## molybdenum (Mo) (space group No. 229), freestanding 0.75-nm-diameter nanowire oriented along the [100] direction, 9 atoms per repeat
PBEsol on rescaled r2SCAN geometries results
remark: not checked against measurements
energy per atom relative to the bulk crystal at 0 K: 1.679 eV atom⁻¹
excess energy per unit nominal surface area at 0 K: 3.29 J m⁻²